First-principles data

HSE06 hybrid DFT predicts that O replacing As paired with Si replacing As in zinc blende gallium monoarsenide [F-43m] (charge -1, spin 1/2, about C1 symmetry, nucleus: As with 4 Ga at 2.44 to 2.47 Å, 2.47 Å from the atom with the most spin) (remark: this charge is never the stable one; the isotropic part lacks core polarization; in a test radical the isotropic part was over 25% off the all-electron value) has a smallest-magnitude principal value of the ⁷⁵As hyperfine tensor of 87.5 MHz, a ⁷⁵As principal hyperfine coupling constant of intermediate magnitude of 92.2 MHz and a largest-magnitude principal value of the ⁷⁵As hyperfine tensor of 134 MHz.